First-principles data

compound; symmetry; method; formation energy [eV per atom]
Ga2RuO6; #60; r²SCAN; -1.5